DFT results

Crystal, Symmetry, Case, Theory, Surface energy [J/m^2]
trigonal ordered Ge0.5Si0.5, P-3m1, (11-21) facet, r²SCAN, 1.32